Simulation summary

When Mo(CO)6* dissociation to Mo(CO)5* + CO* on Si-terminated MoSi2(112) (tetragonal phase) is calculated with rev-vdW-DF2 (remark: this method puts whole depositions too far uphill), the energy of reaction with all species adsorbed separately is -0.49 eV.